First-principles data

RhPt8Ga6 (space group R-3) by r²SCAN -> unscreened plasma energy of free electrons 5.01 eV, least unscreened plasma energy over polarisations 4.88 eV, lowest plasmon 20.18 eV, plasmonic quality −ε1/ε2 at 633 nm 0.27, sunlight absorbed by an opaque piece 38 %, daylight through a 10 nm film 26 %